First-principles data

SrS2 (I4/mcm), (100) surface, ending in S over Sr, from the bulk band edges
functional: HSE06
conduction band minimum below the vacuum level: 2.58 eV

K2S2O8 (P-1), (001) surface, ending in O over O and K, from the bulk band edges
functional: r2SCAN
conduction band minimum below the vacuum level: 2.58 eV

ordered Mg0.2Cd0.8Se (#160), (11-20) face, top layer MgCd4Se5, then MgCd4Se5, from the bulk band edges
functional: HSE06
conduction band minimum below the vacuum level: 4.54 eV

WRb2O4 (#12), (001) face, top layer O, then O and Rb, from the bulk band edges
functional: r2SCAN
conduction band minimum below the vacuum level: 1.55 eV

SnHgAg2Se2S2 (#5), (100) face, top layer Ag, then Se, from the bulk band edges
functional: HSE06
conduction band minimum below the vacuum level: 4.84 eV

Ga2CuAgSe4 (#82), (102) face, top layer Se, then AgCuGa2Se2, from the bulk band edges
functional: HSE06
conduction band minimum below the vacuum level: 4.47 eV

InBiBa2Se5 (#36), (100) face, top layer a half-occupied layer of InBiBa2Se5, then InBiBa2Se5, from the bulk band edges
functional: HSE06
conduction band minimum below the vacuum level: 3.27 eV

Ag2BaTe2 (#62), (210) face, top layer 2 Ag, then Ba, from the bulk band edges
functional: HSE06
conduction band minimum below the vacuum level: 2.91 eV

Ti5CaO11 (#62), (110) face, top layer O, then a half-occupied layer of Ti, 3 O, Ti, O, CaO2, Ti, a half-occupied layer of Ti, O, 2 O, Ti and O, from the bulk band edges
functional: r2SCAN
conduction band minimum below the vacuum level: 4.11 eV

TaMnCa2O6 (#11), (010) face, top layer Ca2O2, then 2 O, from the bulk band edges
functional: HSE06
conduction band minimum below the vacuum level: 1.77 eV

Ir2SrP2 (#154), (10-11) face, top layer a half-occupied layer of SrIr, then P, from the bulk band edges
functional: r2SCAN
conduction band minimum below the vacuum level: 3.37 eV

Ga2Ca5Sb6 (#55), (100) face, top layer Ca (out of CaGa), then Ga (out of CaGa) and Sb, from the bulk band edges
functional: r²SCAN+rVV10
conduction band minimum below the vacuum level: 2.38 eV